{"compound": "ZrSiO4", "space_group": "P2", "method": "r2SCAN", "average nearest-neighbor distance around Zr (CN = 4) [Å]": 1.972}
{"compound": "HfZr3Si2N8", "space_group": "Pm", "method": "PBE", "average nearest-neighbor distance around Zr (CN = 4) [Å]": 2.072}